{"compound": "SiTeS", "space_group": "P2₁/c", "system": "at 300 kelvin", "method": "r2SCAN+rVV10", "κph [W/m-K]": 1.9, "isotope-pure lattice thermal conductivity (LTC) [W/m-K]": 1.9, "κL at 100 nm grain size [W/m-K]": 1.4, "lattice thermal diffusivity [mm²/s]": 1.5, "ρc_v [MJ/(m³ K)]": 1.23, "anharmonic linewidth/frequency (heat-capacity-weighted, %)": 1.3}
{"compound": "CoPt₂O₆", "space_group": "P-31m", "system": "at 300 kelvin", "method": "r2SCAN+U", "remark": "metallic, and in good metals electrons carry most of the heat; the lattice part leaves out scattering by electrons, so may be too high", "κph [W/m-K]": 21, "isotope-pure lattice thermal conductivity (LTC) [W/m-K]": 21, "κL at 100 nm grain size [W/m-K]": 12, "lattice thermal diffusivity [mm²/s]": 7.2, "ρc_v [MJ/(m³ K)]": 2.86, "anharmonic linewidth/frequency (heat-capacity-weighted, %)": 0.63}
{"compound": "Sr₈Fe₂Ru₂O₁₃", "space_group": "C2/m", "system": "at 600 kelvin", "method": "r2SCAN+U", "phononic part of the thermal conductivity for heat flow along the crystallographic a axis [W/m-K]": 1.9, "lattice contribution to the b-axis thermal conductivity [W/m-K]": 2.2, "lattice thermal conductivity along the c axis [W/m-K]": 2.1}
{"compound": "Sr₂CaAs₂", "space_group": "Ibam", "system": "at 300 kelvin", "method": "r2SCAN+rVV10", "phononic part of the thermal conductivity for heat flow along the crystallographic a axis [W/m-K]": 1.8, "lattice contribution to the b-axis thermal conductivity [W/m-K]": 1.3, "lattice thermal conductivity along the c axis [W/m-K]": 1.7}